Computed values

a free-standing (101) film of 6 cation layers cut from tetragonal (P42/nmc) HfO2, indexed on a 3.6 × 3.6 × 5.2 Å cell, bare, doped with 2 Dy for Hf and 1 O vacancy per 45 Å² cell, dopants in the second cation layer by one-shot HSE06 on r2SCAN+rVV10 orbitals and geometries (remark: not checked against measurements; the doped film is only metastable) => solution energy (taking up bixbyite Dy2O3 and giving off monoclinic HfO2) -0.751 eV per Dy